DFT results

STe2 [Fmm2] was studied in rev-vdW-DF2 (remark: doubtful), where its density of states N(E) averaged over approximately EF ± 0.4 eV equals 0.366 states/eV per atom. orthorhombic La8IrRuZn6 [#65] (at p = 3 GPa) was studied in DFT-PBEsol, where its density of states N(E) averaged over approximately EF ± 0.4 eV equals 0.767 states/eV per atom. Within DFT-r2SCAN, WMoRuCo5 [Amm2] is found to have a density of states N(E) averaged over approximately EF ± 0.4 eV of 0.842 states/eV per atom. trigonal Hf4TiSe5Te5 [#156] (+1.5% uniaxial deformation along [1-100]) was studied in DFT-HSE06, where its density of states N(E) averaged over approximately EF ± 0.4 eV equals 0.177 states/eV per atom.